Simulation summary

Ti3MoCo2Si3 [Amm2] | DFT (r2SCAN) | ΔEf -0.71 eV/atom